PBEsol+D3(BJ) predicts that the (1 0 0) face of MgLa$_{2}$SiO$_{6}$ (space group I4/m) (10.7 Å film) (remark: doubtful: it includes the strain energy of another functional's geometry) has a surface energy of 1.78 J/m2.
DFT-r2SCAN predicts that the (101) surface of Hf5Fe4Pd (space group P4/mmm) (9.1 Å film) (remark: doubtful: it includes the strain energy of another functional's geometry) has a surface energy of 2.58 J/m2.
DFT-PBEsol predicts that the (010) surface of Hf2N (space group Pnnm) (10.9 Å film) has a surface energy of 2.76 J/m2.
PET-OMat-S (machine-learned potential) gives the (010) surface of FeRhS4 (space group P21/c) (5.5 Å film) a surface energy of 0.60 J/m2.
SevenNet-l3i5 (machine-learned potential) gives the (0 0 1) face of gadolinium zirconium oxide Gd$_{2}$ZrO$_{5}$ (space group Cmcm) (5.4 Å film) a surface energy of 1.13 J/m2.
SevenNet-l3i5 (machine-learned potential) predicts that the (11$\bar{2}$0) face of Hf$_{4}$C$_{2}$AsTe (space group P$\bar{6}$m2) (5.1 Å film) has a surface energy of 1.43 J/m2.
SevenNet-l3i5 (machine-learned potential) gives the (1 0 0) face of Mg-La-Zn compound Mg$_{2}$LaZn$_{4}$ (space group I4/mmm) (6.9 Å film) a surface energy of 0.74 J/m2.
optB88-vdW predicts that the (1 1 0) face of Hf-Au-Cu compound Hf$_{2}$Au$_{3}$Cu (space group P4mm) (4.9 Å film) (remark: doubtful: it includes the strain energy of another functional's geometry) has a surface energy of 1.35 J/m2.
DFT (LDA) gives the (10$\bar{1}$0) face of scandium oxide Sc$_{3}$O (space group R$\bar{3}$c) (8.1 Å film) (remark: doubtful: it includes the strain energy of another functional's geometry) a surface energy of 1.49 J/m2.
DFT-r2SCAN gives the (10$\bar{1}$0) face of Y-Rh-Zn compound YRhZn (space group P$\bar{6}$2m) (12.2 Å film) a surface energy of 1.44 J/m2.
HSE12s gives the (0 1 0) face of strontium tantalum fluoride SrTaF$_{7}$ (space group P2$_{1}$/m) (10.8 Å film) (remark: doubtful: it includes the strain energy of another functional's geometry) a surface energy of 0.25 J/m2.
DFT-PBEsol gives the (10-10) surface of NbCu2 (space group P6/mmm) (11.0 Å film) a surface energy of 2.57 J/m2.
DFT-r2SCAN predicts that the (0 0 1) face of Fe-Ir-Rh compound Fe$_{2}$IrRh$_{6}$ (space group C2/m) (6.4 Å film) has a surface energy of 2.24 J/m2.
DFT-PBEsol gives the (1 0 0) face of orthorhombic RuB$_{2}$ (14.3 Å film) a surface energy of 2.90 J/m2.
DFT-HSE06 gives the (11$\bar{2}$0) face of manganese zinc carbide Mn$_{2}$ZnC (space group R$\bar{3}$m) (7.0 Å film) (remark: doubtful: it includes the strain energy of another functional's geometry) a surface energy of 1.90 J/m2.
DFT-PBEsol gives the (10-11) surface of BaMg2Ag2Ga2 (space group R-3m) (7.8 Å film) a surface energy of 0.99 J/m2.
DFT-PBEsol predicts that the (0 1 0) face of cadmium zinc telluride Cd$_{3}$Zn$_{2}$Te$_{5}$ (space group Cm) (8.9 Å film) has a surface energy of 0.27 J/m2.
rev-vdW-DF2 predicts that the (1 0 0) face of barium yttrium bismuth sulfide Ba$_{2}$Y$_{2}$Bi$_{2}$S (space group I4/mmm) (12.9 Å film) (remark: doubtful: it includes the strain energy of another functional's geometry) has a surface energy of 0.66 J/m2.
MACE-MPA-0 (machine-learned potential) predicts that the (11$\bar{2}$0) face of strontium magnesium phosphide SrMg$_{5}$P$_{4}$ (space group P$\bar{3}$m1) (4.2 Å film) has a surface energy of 0.78 J/m2.
r²SCAN+SOC gives the (1 1 0) face of Zr-Au-Ag compound Zr$_{2}$AuAg (space group P4mm) (9.8 Å film) a surface energy of 1.57 J/m2.
DFT-r2SCAN predicts that the (0 1 0) face of cesium tin zinc telluride Cs$_{2}$SnZn$_{2}$Te$_{4}$ (space group C2/m) (4.5 Å film) has a surface energy of 0.20 J/m2.
DFT-PBEsol gives the (100) surface of MgZrRh (space group P4/nmm) (6.5 Å film) a surface energy of 1.77 J/m2.
BLYP gives the (1 0 0) face of barium molybdenum oxide BaMoO$_{4}$ (space group P2$_{1}$/m) (13.8 Å film) (remark: doubtful: it includes the strain energy of another functional's geometry) a surface energy of 0.35 J/m2.
DFT-PBEsol gives the (1 1 0) face of vanadium chromium iridium silicide VCrIrSi (space group F$\bar{4}$3m) (4.1 Å film) (remark: doubtful) a surface energy of 2.36 J/m2.
DFT-r2SCAN gives the (0 1 0) face of La-Pd-Cu compound La$_{2}$PdCu (space group Amm2) (5.9 Å film) a surface energy of 1.02 J/m2.
DFT-HSE06 gives the (1 1 0) face of Au-Ag-Zn compound Au$_{5}$Ag$_{4}$Zn (space group P4/mmm) (8.1 Å film) (remark: doubtful: it includes the strain energy of another functional's geometry) a surface energy of 0.90 J/m2.
LAK gives the (1 0 0) face of LaBS$_{3}$ (space group P2$_{1}$/m) (10.0 Å film) (remark: doubtful: it includes the strain energy of another functional's geometry) a surface energy of 0.28 J/m2.
DFT-r2SCAN gives the (0 1 0) face of fergusonite GdNbO$_{4}$ (11.0 Å film) a surface energy of 1.22 J/m2.
DFT-PBEsol gives the (10$\bar{1}$0) face of Ag-Al compound AgAl$_{5}$ (space group P$\bar{3}$m1) (12.4 Å film) a surface energy of 1.05 J/m2.
DFT-PBEsol predicts that the (1 0 1) face of Sr-Ru-Ga compound SrRuGa (space group P4/nmm) (15.1 Å film) has a surface energy of 1.10 J/m2.
DFT-r2SCAN gives the (010) surface of Ir2MnTe6 (space group C2/m) (4.0 Å film) a surface energy of 0.58 J/m2.
PET-OMat-S (machine-learned potential) predicts that the (0 1 0) face of gallium aluminum nitride Ga$_{3}$AlN$_{4}$ (space group Cm) (7.9 Å film) has a surface energy of 1.82 J/m2.